Compound; Space group; Method; ΔE_f [eV atom⁻¹]
Zr₅Si₃N; No. 193; r2SCAN; -1.2
Ni6Ir2Ge; P-1; r2SCAN; -0.1
ZrMn₂CP; No. 63; r2SCAN; -0.7
Ca₄Ga₂Sn₅; No. 10; r2SCAN; -0.6